## clean (10-10) surface of wurtzite ZnO, surface Zn atom (bonded to 3 O, and to F of the adsorbate; 0.1 Å above the adsorbate-free surface's top heavy atom; Zn-O 1.96 to 2.09 Å, Zn-adsorbate F 1.90 Å) beside reacted NF3 (split into FN (on O) and 2 × F (on Zn)), θ = 0.75 nm⁻²
r2SCAN ΔSCF on r2SCAN+rVV10 geometries results
remark: its lab check passed, but had no case like this; other products may be lower
Zn 2p3/2 core-level shift with respect to the substrate line: 0.73 eV
Zn 2p3/2 core-level shift excluding final-state screening, relative to the same line of the substrate: 0.35 eV
Zn 2p3/2 final-state shift vs. the substrate line: 0.38 eV

## the reaction N2* → 2 N* on Si-terminated NbSi2(10-12) precovered with 5.9 N per nm², 1.53 nm² cell
harmonic transition-state theory on optB88-vdW//rev-vdW-DF2 results
remark: the same calculation in rev-vdW-DF2 missed its lab check on clean surfaces' barriers; the surface itself rearranges; the layer rearranges into a lower form than its reference; counts from the reactant's rearranged layer
log10 of the forward rate coefficient in s⁻¹ at 200 °C: 5.8
log10 of the forward rate coefficient in s⁻¹ at 300 °C: 7.1
log10 of the forward rate coefficient in s⁻¹ at 400 °C: 8.0
log10 k_b (s⁻¹ per site, unit coverages) at 300 °C: -4.2

## amorphous oxide with a metal composition of In:Ga:Zn = 1:2:1, O atom (neighbours Ga at 1.85 Å (which has 4 O), Ga at 1.92 Å (5 O), In at 2.06 Å (4 O)), defect-free quenched configuration #6
HSE06 ΔSCF on r2SCAN geometries results
remark: not checked against measurements; a learned potential made the glass
O 1s binding energy relative to the average for oxygen in the defect-free film: 0.05 eV

## hydroxyl-covered monoclinic HfO2(001) with 7.6 bridged OH groups per nm², band of the bend of OH bonded to two Hf (the 2nd highest in wavenumber of 4 such; 2 modes per cell) at the reacting site before the step O-H* + (O)2HfCl2* → (O)3HfCl* + HCl (earlier: HfCl4 binds at O-H and loses Cl as HCl, then the grafted group loses Cl as HCl to another O-H; one surface proton had also moved), simulation cell of 1.1 nm²
PBEsol results
remark: not checked against measurements
infrared intensity I_⊥ (per cell, field perpendicular to the surface plane): 31 km/mol

## adsorbed Ni4 cluster on an α-cristobalite SiO2(101) slab with areal densities of 2.4 nm⁻² for OSi(CH3)3 and 2.4 nm⁻² for OH, unreacted with the surface
PBEsol results
remark: the same calculation in r2SCAN+rVV10 missed its lab check; may include a change of the surface itself; an atom lies within the surface; rests on an intact structure that is metastable against reacting with the surface; the flat form isn't level
energy of the heaped or upright form relative to the flat-lying form: 0.01 eV

## hydroxylated monoclinic ZrO2 (001) with a bridging OH density of 7.5 nm⁻², reaction O-AlMe(OiPr)* + H2O → O-Al(OH)(OiPr)* + CH4 (co-reactant's ligand exchange; following O-H* + AlMe2(OiPr) → O-AlMe(OiPr)* + CH4; the grafted Al is bonded to two O and one OH of the surface), simulation cell of area 1.07 nm²
HSE06-D3(BJ)//r2SCAN+rVV10 results
remark: not checked against measurements
adsorption energy prior to reaction (negative values indicate binding): -0.93 eV
energy of the separated products relative to the separated reactants: -0.91 eV
ΔE_rxn (separated reactants → separated products, best site found): -1.48 eV
pre-desorption reaction energy E_rxn (vs. separated reactants): -1.09 eV
energy required to desorb the gaseous product: 0.18 eV

## aqueous cleavage of the In-O bond of In(OH)2(H2O)-OZn(OH)(H2O)2 (a cluster model of an oxide of In, Ga, Zn or Sn, such as IGZO or ITO) by F⁻, 3 additional explicit H₂O, etchant at 1 mol L⁻¹, path starting with binding of the new group at the metal center
ωB97M-V/SMD//B3LYP-D4 results
remark: this method missed its lab check; includes the metal's uptake of water; the metal may hold too few waters; forms with a further bridge, which can be much lower, were left out
ΔG of TS1 for In-F bond formation at 25 °C with respect to the separate reactants: 17.5 kJ mol⁻¹
relative Gibbs energy of intermediate 1 (bond intact, new group other than H2O on the metal center, 25 °C, separated reactants = 0): -9.5 kJ mol⁻¹
free energy of the second transition state (2 hydrogen transfers) with respect to the isolated reactants at 25 °C: 24.6 kJ mol⁻¹
Gibbs free energy change at 25 °C from the separated reactants to the second intermediate, with the bond intact and a new non-water ligand on the metal center: 17.4 kJ mol⁻¹
ΔG(separated reactants → In-O cleavage TS3) at 25 °C: 26.1 kJ mol⁻¹

## tetragonal (P42/nmc) ZrO2 with Ba on 6.25% of the cation sites and Nb on 12.5% of the cation sites, stress-free, one quasi-random Zr26Nb4Ba2O64 cell
r2SCAN+rVV10 results
remark: not checked against measurements; the tetragonal cell is distorted, and is tetragonal only on average
smallest of the three pseudocubic lattice parameters: 5.133 Å
intermediate pseudocubic lattice constant: 5.143 Å
longest cell edge in the pseudocubic setting: 5.331 Å

## amorphous oxide with a metal composition of In:Ga:Zn = 10:1:1, In atom (bonded to 6 O; 2.90 Å from the defect) at interstitial H (charge +1; as a hydroxyl; nearest metals In at 2.7 Å, In at 2.7 Å, In at 2.9 Å, Zn at 3.1 Å and In at 3.1 Å)
LAK on r2SCAN geometries results
remark: such values missed their lab check, which had only other elements; a learned potential made the glass; the sign means little, as η is near 1
¹¹⁵In C_Q: 179 MHz

## (10-10) surface of AlN with one NH2 group bonded to each outermost aluminum and one hydrogen atom to each outermost nitrogen, band of the rock of NH2 bonded to Al and Mo (one mode per cell) at the reacting site after the step N-H* + MoO2Cl2 → N-MoO2Cl* + HCl, simulation cell of 0.9 nm²
PBEsol results
remark: not checked against measurements; the product may have lower forms; less sure, as it couples to atoms that were held; rough, from few k-points
I_IR per cell (in-plane, x + y): 210 km/mol

## Ru(0001), with a quarter layer of O in hcp hollows (2×2), band of the Ru-C stretch of CH bonded to two C and Ru (mixed with the skeletal bend at CH bonded to two C and Ru; one mode per cell) at the reacting site after the step RuCp2 → Ru(C5H5)* + C5H5*, 1.0 nm² cell
r2SCAN+rVV10 results
remark: the product may have lower forms
mean bond length ⟨r⟩ of the stretching bonds: 2.197 Å
Cartesian force constant of the bonded pair projected onto the bond axis: 4.7 eV/Å²
share of the assigned vibration in the band: 42 %

## the aqueous equilibrium [Sn(H2PO4)(OH)3(H2O)2] + H3PO4 ⇌ [Sn(H2PO4)2(OH)2(H2O)2] + H2O, ligand, in any protonation state: phosphate
LC-ωPBE-D3(BJ)/SMD//B3LYP-D4 with no outer waters results
remark: not checked against measurements, and ωB97M-V/SMD's mean absolute error on binding constants is 9.3 log units
common logarithm of the reaction equilibrium constant at 25 °C: 9.6